Simulation summary

* ordered Mg0.6Zn0.2Cd0.2 [Cm]: HSEsol (remark: doubtful: the cell and its end members may not have kept one structure) energy of mixing from Mg3Zn2 and Mg3Cd2 in the Immm structure 7.451 meV/atom